DFT results

Within r2SCAN+rVV10, Cs₂PdPb₅ [I4/mcm, tetragonal] is found to have a mass per unit volume of 7.23 g/cm^3, a formation energy with respect to competing phases of 62 meV atom⁻¹, a cohesion energy of 2.94 eV per atom and a density of states at the Fermi energy of 0.32 per eV per atom. Li2MnO2 [Immm] was studied in r2SCAN+rVV10, where its mass per unit volume equals 3.46 g/cm^3, its formation energy with respect to competing phases equals 17 meV atom⁻¹ and its cohesion energy equals 4.46 eV per atom. Within r²SCAN, CsLiCd₃O₄ [C2/m, monoclinic] is found to have a mass per unit volume of 6.25 g/cm^3, a formation energy with respect to competing phases of 42 meV atom⁻¹ and a cohesion energy of 3.21 eV per atom. Within r²SCAN, ThNi2Pt3 [Imm2] is found to have a mass per unit volume of 15.84 g/cm^3, a formation energy with respect to competing phases of 90 meV atom⁻¹, a cohesion energy of 6.06 eV per atom and a density of states at the Fermi energy of 0.75 per eV per atom. Within GGA-PBE, MnGe2 [I4/mcm] is found to have a mass per unit volume of 7.49 g/cm^3, a formation energy with respect to competing phases of 46 meV atom⁻¹, a cohesion energy of 3.82 eV per atom and a density of states at the Fermi energy of 0.54 per eV per atom. Within GGA-PBE, Rb₂Mn₃Cl₁₂ [Fmmm, orthorhombic] is found to have a mass per unit volume of 2.65 g/cm^3, a formation energy with respect to competing phases of 94 meV atom⁻¹, a cohesion energy of 2.96 eV per atom and a density of states at the Fermi energy of 0.11 per eV per atom. Within r²SCAN, Cs3CuOTe [P21/m] is found to have a mass per unit volume of 4.29 g/cm^3 and a cohesion energy of 3.00 eV per atom. KTlZnCl₄ [P2₁/m, monoclinic] was studied in r2SCAN+rVV10, where its mass per unit volume equals 3.88 g/cm^3 and its cohesion energy equals 3.10 eV per atom. Within r2SCAN+U, CuMnF₄ [C2/m, monoclinic] is found to have a mass per unit volume of 4.38 g/cm^3. Within r2SCAN+U, YFe₂O₄ [C2/m, monoclinic] is found to have a mass per unit volume of 4.97 g/cm^3 and a formation energy with respect to competing phases of 40 meV atom⁻¹. BaThO₃ [Pnma, orthorhombic] was studied in DFT-LDA, where its mass per unit volume equals 7.97 g/cm^3. When BaThO3 (phase not stated) is measured, the density is 7.66 g/cm³. Rb₃B₂Cl₉ [P1̄, triclinic] was studied in r2SCAN+rVV10, where its mass per unit volume equals 2.50 g/cm^3, its formation energy with respect to competing phases equals 108 meV atom⁻¹ and its cohesion energy equals 3.53 eV per atom.